## Hf2NiC (Cmcm), (110) surface, 16.4 Å film
DFT-PBEsol results
work function: 3.45 eV

## Sr3YRhO6 (R-3c), Ca substituting for Y, 1 in 4
LMBJ results
calculated widest gap near the Fermi level: 3.340 eV
calculated gap between filled and empty levels: 0.000 eV

## Al2NiTi (P4/mmm, #123), (110) face, thickness t = 6.0 Å
DFT (LDA) results
calculated band gap: 0.00 eV

## Zr5Sb3 (P63/mcm), neutral Sb-on-Zr antisite (5-fold site), 48-atom cell, Sb-rich
hybrid DFT (HSE06) results
remark: doubtful: it includes the strain energy of another functional's geometry
defect formation energy: -2.01 eV

## AlGaInN3 (Cc, #9), Cd_In, 1-in-6 replacement
DFT (r2SCAN) results
substitution energy: 2.50 eV

## silver tetrathioarsenate (Ag3AsS4) (Pmn2_1, #31), Ge_As, 1-in-4 replacement
TASK results
calculated widest gap near the Fermi level: 1.316 eV
calculated gap between filled and empty levels: 0.000 eV

## Sr3CaO4 (Pm-3m)
hybrid DFT (HSE06) results
calculated widest gap near the Fermi level: 4.862 eV
calculated gap between filled and empty levels: 4.862 eV

## GaAg2SrS4 (I-42m, #121), (100) face, thickness t = 13.5 Å
HISS results
work function: 6.71 eV